## Mn5S2Te3 (R3m)
r²SCAN results
remark: not the ground state
ΔH_f: -0.70 eV atom⁻¹

## monoclinic As₂SSe₂ (C2/m, #12)
LDA results
effective mass of electrons: 0.11 m_e

## Sr2CrNbO6 (C2/m)
CAM-B3LYP results
remark: not the ground state
maximum spin magnetic moment on a single atom: 2.570 μB

## orthorhombic ordered Rb₀.₅K₀.₅Sr₀.₇₅Ca₀.₂₅Sb (Fmm2, #42)
r²SCAN results
ΔH_f: -0.96 eV atom⁻¹

## monoclinic Nb₅VMo₂ (C2, #5), -3% uniaxial deformation along [100]
r²SCAN results
a-axis length: 5.376 Å
cell parameter along the b axis: 9.267 Å
unit-cell parameter c: 5.683 Å
ρ: 8.778 g/cm³
mean nearest-neighbour distance: 2.687 Å
shortest Mo–X distance (X in the first shell): 2.681 Å

## tetragonal AgBGeO₄ (I4̄, #82)
GGA-PBEsol results
average volume per atom: 11.8 Å³/atom

## monoclinic CuNiO₂ (C2/m, #12), under biaxial strain of -1% in the (001) plane
r²SCAN results
remark: doubtful
softest optical mode frequency at q = 0 (negative if unstable): 144.5 1/cm

## Cd2Hg2ZnS5 (I-4m2), -1.5% biaxial strain in the (001) plane
r²SCAN results
softest optical mode frequency at q = 0 (negative if unstable): 22.50 1/cm

## Pd7Ag (Fm-3m)
GGA-PBEsol results
remark: without LO-TO splitting
highest-frequency Γ mode without LO–TO splitting: 234 1/cm

## tetragonal CaTi₂Au₃ (P4/mmm, #123)
GGA-PBEsol results
ΔH_f: -0.47 eV atom⁻¹

## orthorhombic Rb₂AuCl (Cmcm, #63), +1.2% uniaxial deformation along [010]
HSE results
average volume per atom: 38.3 Å³/atom

## trigonal ordered Sn₀.₂₅Ge₀.₇₅C₂ (P3m1, #156)
PET-MAD-S 1.6 (machine-learned potential) results
softest optical mode frequency at q = 0 (negative if unstable): 78.07 1/cm

## triclinic SrB₂SiS₆ (P1, #1)
HSE results
computed minimum vertical band gap: 3.830 eV
harmonic mean of the directional hole effective masses: 1.557 m_e

## hexagonal ordered Si₀.₅Sn₀.₅ (P6₃mc, #186)
PET-OMat-S (machine-learned potential) results
remark: without LO-TO splitting
highest-frequency Γ mode without LO–TO splitting: 336 1/cm

## Heusler ScCu2In (Fm-3m), +2% biaxial strain in the (001) plane
GGA-PBEsol results
remark: without LO-TO splitting
highest-frequency Γ mode without LO–TO splitting: 241 1/cm

## AuSbS3 (Cmc21)
r2SCAN+D3(BJ) results
remark: without LO-TO splitting
highest-frequency Γ mode without LO–TO splitting: 366 1/cm

## ScCuO2 (P-421m)
r²SCAN results
remark: doubtful
one-third of the trace of the high-frequency dielectric tensor: 6.496
long-wavelength refractive index n_∞ averaged over polarisation directions: 2.549

## cubic FrAlO₂ (Fd3̄m, #227)
HSE results
remark: doubtful
harmonic mean of the directional hole effective masses: 1.599 m_e

## TiNiIrSn (I-4m2), on the lattice of TiIrRhSn
SevenNet-0 (machine-learned potential) results
softest optical mode frequency at q = 0 (negative if unstable): 35.14 1/cm

## orthorhombic TiNbRu₂ (Cmcm, #63)
PET-OMat-S (machine-learned potential) results
incompressibility: 215 GPa

## tetragonal NbMoAg₂Al₄ (P4̄m2, #115), using the NbMoCu₂Al₄ cell parameters
HSE results
computed band-gap energy: 0.00 eV

## cubic gold (Fm3̄m, #225), ε_biax = +3% in the (111) plane, all other strains zero
r2SCAN+rVV10 results
basal-plane ρλ: 8.815 10⁻¹⁶ Ω m²
ρλ along the c-axis: 8.721 10⁻¹⁶ Ω m²
ΔE vs. the undeformed cell: 27.91 meV per atom
average in-plane normal stress (+ tensile, − compressive): 7.961 GPa

## monoclinic ordered GaTe₀.₂₅Se₀.₂₅S₀.₅ (Cm, #8), under biaxial strain of +1% in the (100) plane
r2SCAN+D3(BJ) results
computed band-gap energy: 1.12 eV

## tetragonal LaY₂Cu (P4mm, #99)
SevenNet-l3i5 (machine-learned potential) results
average volume per atom: 28.8 Å³/atom